When ZrTi3Fe4 (space group P4/mmm) is calculated with r2SCAN, the electrons per atom (filled shells, Zr 4d) is 3.3, the band centre from the Fermi level (filled shells, Zr 4d) is -2.29 eV, the electrons per atom (filled shells, Ti 3d) is 2.9, the band centre from the Fermi level (filled shells, Ti 3d) is -1.80 eV, the electrons per atom (filled shells, Fe 3d) is 6.9 and the band centre from the Fermi level (filled shells, Fe 3d) is -2.01 eV.

We ran r2SCAN on Sc2ZnAl2 (space group C2/m) and found that its volume is 19.1 Å³/atom.

When Rb2AgVSe4 (space group Fddd) is calculated with r2SCAN+SOC, the valence spin splitting is 0.00 meV, the valence spin splitting coefficient α is 0.00 eV Å, the conduction spin splitting is 0.00 meV and the conduction spin splitting coefficient α is 0.00 eV Å.

We ran r2SCAN on Al2Hf5N3 (space group R-3m) and found that its elastic constant (C11) is 358 GPa, its elastic constant (C12) is 87.8 GPa, its elastic constant (C13) is 108 GPa, its elastic constant (C33) is 308 GPa, its elastic constant (C44) is 142 GPa and its elastic constant (C14) is -5.0 GPa.

When MgRh2Ga (space group P4/mmm) is calculated with r2SCAN, the bulk modulus is 173 GPa.

When Ca3Pt2Zn2P4 (space group P-3m1) is calculated with r2SCAN, the states at the Fermi level per eV per atom of its element (Ca 3d) is 0.13, the states at the Fermi level per eV per atom of its element (Pt 5d) is 0.42, the states at the Fermi level per eV per atom of its element (Zn 3d) is 0.001 and the states at the Fermi level per eV per atom of its element (P 3p) is 0.27.

When Ta2RhTe6 (space group C2/m) is calculated with r2SCAN+rVV10, the electrons per atom (filled shells, Rh 4d) is 8.4, the band centre from the Fermi level (filled shells, Rh 4d) is -2.60 eV, the electrons per atom (filled shells, Ta 5d) is 4.1, the band centre from the Fermi level (filled shells, Ta 5d) is -2.33 eV, the electrons per atom (filled shells, Te 5s) is 1.8 and the band centre from the Fermi level (filled shells, Te 5s) is -11.37 eV.

We ran r2SCAN+rVV10 on Sn4Sb3Se (space group Cmmm) and found that its states at the Fermi level is 0.36 per eV per atom.